First-principles data

r2SCAN+D3(BJ) run on Pt2SeSTe2 (#156) finished: enthalpy of mixing ΔH_mix from the P-3m1 end members PtSTe and PtSeTe = 2.012 meV atom⁻¹
PET-OMat-S (machine-learned potential) run on Pt6SeS5Te6 (#157) (remark: doubtful: it includes the strain energy of another functional's geometry) finished: enthalpy of mixing ΔH_mix from the P-3m1 end members PtSTe and PtSeTe = 1.680 meV atom⁻¹